AgCuCoSn (Pmmm, no. 47) by DFT-r2SCAN → softest optical mode frequency at q = 0 (negative if unstable) 74.20 cm⁻¹
Ti₆AlSn (Pmm2, no. 25) by PET-OMAD-S (machine-learned potential) → softest optical mode frequency at q = 0 (negative if unstable) 98.27 cm⁻¹
PtPdGeSi (P4mm, no. 99) by DFT-PBEsol → softest optical mode frequency at q = 0 (negative if unstable) 106.8 cm⁻¹
Ca₃LaTe₄ (Cmmm, no. 65) by PET-OMAD-S (machine-learned potential) → softest optical mode frequency at q = 0 (negative if unstable) 48.21 cm⁻¹
Zr₆FeGa₅ (Immm, no. 71) by DFT-PBEsol → softest optical mode frequency at q = 0 (negative if unstable) 77.47 cm⁻¹
SnBi₂Se₂Te₂ (Imm2, no. 44) by PET-MAD-S 1.6 (machine-learned potential) → softest optical mode frequency at q = 0 (negative if unstable) -66.10 cm⁻¹
C4F6 (R-3m), +3% biaxial strain in the (0001) plane by rVV10 → softest optical mode frequency at q = 0 (negative if unstable) -39.02 cm⁻¹
NaPbTiBiO6 (F-43m) by DFT-PBEsol → softest optical mode frequency at q = 0 (negative if unstable) -161.6 cm⁻¹